GGA-PBEsol gives ScInAlN3 (P3m1) (on the lattice of ScInGaN3) an average nearest-neighbor distance ⟨dNN⟩ of 2.195 Å and a mean distance d_avg of the 6 nearest atoms from the Al site of 2.144 Å.
GGA-PBEsol predicts that lanthanum ruthenium germanide (LaRu2Ge2) (I4/mmm) (keeping the HoRu2Ge2 lattice) has an average nearest-neighbor distance ⟨dNN⟩ of 2.570 Å and a mean distance d_avg of the 18 nearest atoms from the La site of 3.281 Å.
LDA gives zirconium titanium nitride (ZrTiN2) (R-3m) (+2% biaxial strain in (0001), no Poisson relaxation) an average nearest-neighbor distance ⟨dNN⟩ of 2.189 Å, a shortest bond length from Ti to its first coordination sphere of 2.166 Å and a first-shell Ti bond distance (max.) of 2.166 Å.
GGA-PBEsol predicts that copper indium aluminum oxide (Cu2InAlO4) (C2/m) (uniaxially strained by +1% along [100], zero transverse strain) has an average nearest-neighbor distance ⟨dNN⟩ of 1.897 Å, a shortest bond length from Al to its first coordination sphere of 1.917 Å and a first-shell Al bond distance (max.) of 1.979 Å.
GGA-PBEsol predicts that Zn2GeSiN4 (P21) (+3% biaxial strain in the (001) plane, other dimensions held) has an average nearest-neighbor distance ⟨dNN⟩ of 1.870 Å, a shortest bond length from Ge to its first coordination sphere of 1.868 Å and a first-shell Ge bond distance (max.) of 1.900 Å.
GGA-PBEsol predicts that lithium copper arsenide (Li2CuAs) (Fm-3m) (keeping the Li2CuSb lattice) has an average nearest-neighbor distance ⟨dNN⟩ of 2.706 Å and a mean distance d_avg of the 8 nearest atoms from the As site of 2.706 Å.
GGA-PBE predicts that PdFe2Co intermetallic (P-6m2) (keeping the MnFe2Co lattice) has an average nearest-neighbor distance ⟨dNN⟩ of 2.391 Å and a mean distance d_avg of the 12 nearest atoms from the Pd site of 2.512 Å.
GGA-PBEsol gives hafnium zirconium oxide (HfZrO4) (Cm) (keeping the HfTiO4 lattice) an average nearest-neighbor distance ⟨dNN⟩ of 1.947 Å and a d_avg (Zr site to first-shell neighbours) of 2.026 Å.
r²SCAN gives rock-salt SnSb (Fm-3m) (+3% biaxial strain in the (001) plane, other dimensions held) an average nearest-neighbor distance ⟨dNN⟩ of 3.071 Å, a shortest bond length from Sb to its first coordination sphere of 3.071 Å and a first-shell Sb bond distance (max.) of 3.163 Å.
PBE+D3(BJ) gives titanium molybdenum vanadium telluride (TiMo2VTe8) (Pm) (-3.6% biaxial strain in (001), no Poisson relaxation) an average nearest-neighbor distance ⟨dNN⟩ of 2.688 Å, a shortest bond length from Te to its first coordination sphere of 2.632 Å and a first-shell Te bond distance (max.) of 2.776 Å.
GGA-PBEsol predicts that Co2NiCu2 intermetallic (P3m1) (uniaxially strained by +1.5% along [0001], zero transverse strain) has an average nearest-neighbor distance ⟨dNN⟩ of 2.452 Å, a shortest bond length from Ni to its first coordination sphere of 2.436 Å and a first-shell Ni bond distance (max.) of 2.494 Å.
GGA-PBE gives GeSi5C5Sn (R3) (+2% biaxial strain in (0001), no Poisson relaxation) an average nearest-neighbor distance ⟨dNN⟩ of 1.985 Å, a shortest bond length from Sn to its first coordination sphere of 2.233 Å and a first-shell Sn bond distance (max.) of 2.306 Å.
GGA-PBE predicts that a 2D form of tin sulfide (SnS2) (keeping the PtS2 lattice) has an average nearest-neighbor distance ⟨dNN⟩ of 2.563 Å, a thickness between the outermost atoms of 3.044 Å and a mean distance d_avg of the 6 nearest atoms from the Sn site of 2.563 Å.
GGA-PBE predicts that Sc2MnS4Cl2 (I4/mmm) (under +2.25% shear between [110] and [001]) has an average nearest-neighbor distance ⟨dNN⟩ of 2.404 Å, a shortest bond length from S to its first coordination sphere of 2.293 Å and a first-shell S bond distance (max.) of 2.561 Å.
GGA-PBEsol predicts that zirconium titanium oxide (ZrTiO4) (C2) (keeping the ZrSnO4 lattice) has an average nearest-neighbor distance ⟨dNN⟩ of 1.864 Å and a mean distance d_avg of the 4 nearest atoms from the Ti site of 1.808 Å.
GGA-PBEsol gives scandium indium aluminum oxide (ScIn2AlO6) (R3) (uniaxially strained by +3% along [1-100], zero transverse strain) an average nearest-neighbor distance ⟨dNN⟩ of 2.002 Å, a shortest bond length from In to its first coordination sphere of 2.125 Å and a first-shell In bond distance (max.) of 2.324 Å.
GGA-PBE gives Ti3Ta3Al2C4 (P-3m1) (+2.4% biaxial strain in the (0001) plane, other dimensions held) an average nearest-neighbor distance ⟨dNN⟩ of 2.299 Å, a shortest bond length from Ta to its first coordination sphere of 2.198 Å and a first-shell Ta bond distance (max.) of 2.258 Å.
GGA-PBE predicts that barium zirconium titanium oxide (Ba3ZrTi2O9) (Amm2) (+3% biaxial strain in (100), no Poisson relaxation) has an average nearest-neighbor distance ⟨dNN⟩ of 2.117 Å, a shortest bond length from Ba to its first coordination sphere of 2.791 Å and a first-shell Ba bond distance (max.) of 3.349 Å.
GGA-PBE predicts that barium calcium manganese oxide (BaCaMn2O6) (P4/mmm) (+1.5% biaxial strain in (001), no Poisson relaxation) (remark: not the ground state) has an average nearest-neighbor distance ⟨dNN⟩ of 2.101 Å, a shortest bond length from Ba to its first coordination sphere of 2.781 Å and a first-shell Ba bond distance (max.) of 2.811 Å.
GGA-PBEsol predicts that lithium lead strontium hydride (Li2PbSrH6) (P4/mmm) (keeping the Li2BaSrH6 lattice) has an average nearest-neighbor distance ⟨dNN⟩ of 2.080 Å and a mean distance d_avg of the 12 nearest atoms from the Pb site of 2.746 Å.
GGA-PBEsol gives scandium cobalt silicide (ScCoSi) (Pnma) (uniaxially strained by -2.25% along [100], zero transverse strain) an average nearest-neighbor distance ⟨dNN⟩ of 2.407 Å, a shortest bond length from Sc to its first coordination sphere of 2.663 Å and a first-shell Sc bond distance (max.) of 3.276 Å.
GGA-PBE gives Ni2Cu3Al (Pm) (+2.4% biaxial strain in the (001) plane, other dimensions held) an average nearest-neighbor distance ⟨dNN⟩ of 2.533 Å, a shortest bond length from Ni to its first coordination sphere of 2.467 Å and a first-shell Ni bond distance (max.) of 2.689 Å.
GGA-PBEsol predicts that Hg2SSe (R3m) (keeping the Cd2SSe lattice) has an average nearest-neighbor distance ⟨dNN⟩ of 2.545 Å and a mean distance d_avg of the 4 nearest atoms from the Hg site of 2.575 Å.
GGA-PBE gives cobalt platinum fluoride (CoPtF4) (Cmmm) (keeping the CoNiF4 lattice) an average nearest-neighbor distance ⟨dNN⟩ of 1.956 Å and a mean distance d_avg of the 6 nearest atoms from the Pt site of 2.141 Å.
GGA-PBE predicts that indium aluminum phosphide (In5AlP6) (Pm) (+2% biaxial strain in (001), no Poisson relaxation) has an average nearest-neighbor distance ⟨dNN⟩ of 2.540 Å, a shortest bond length from In to its first coordination sphere of 2.578 Å and a first-shell In bond distance (max.) of 2.664 Å.
GGA-PBE gives Si2GeSn (P3m1) (+2.4% biaxial strain in (10-10), no Poisson relaxation) an average nearest-neighbor distance ⟨dNN⟩ of 2.498 Å, a shortest bond length from Si to its first coordination sphere of 2.423 Å and a first-shell Si bond distance (max.) of 2.606 Å.
GGA-PBEsol gives Li2Ni3Ga (R-3m) (+2% biaxial strain in the (10-10) plane, other dimensions held) an average nearest-neighbor distance ⟨dNN⟩ of 2.517 Å, a shortest bond length from Ga to its first coordination sphere of 2.409 Å and a first-shell Ga bond distance (max.) of 2.421 Å.
GGA-PBEsol gives Cs4SnGeBr12 (R-3m) (+1.12% shear strain between [1-100] and [0001]) an average nearest-neighbor distance ⟨dNN⟩ of 2.828 Å, a shortest bond length from Ge to its first coordination sphere of 2.494 Å and a first-shell Ge bond distance (max.) of 2.497 Å.
LDA gives a sheet of NbNI an average nearest-neighbor distance ⟨dNN⟩ of 2.316 Å, a thickness between the outermost atoms of 8.083 Å, a unit cell dimension a of 3.317 Å and a mean distance d_avg of the 3 nearest atoms from the Nb site of 2.020 Å.
GGA-PBEsol gives V3Si (Pm-3n) (on the lattice of Cr3Si) an average nearest-neighbor distance ⟨dNN⟩ of 2.302 Å and a mean distance d_avg of the 14 nearest atoms from the V site of 2.598 Å.
r²SCAN gives γ-Si3N4 (+1.5% biaxial strain in (001), no Poisson relaxation) an average nearest-neighbor distance ⟨dNN⟩ of 1.818 Å, a shortest bond length from Si to its first coordination sphere of 1.793 Å and a first-shell Si bond distance (max.) of 1.902 Å.
r²SCAN gives TiMo3CN3 (P3m1) (under +1.12% shear between [1-100] and [0001]) an average nearest-neighbor distance ⟨dNN⟩ of 2.150 Å, a shortest bond length from Mo to its first coordination sphere of 2.132 Å and a first-shell Mo bond distance (max.) of 2.257 Å.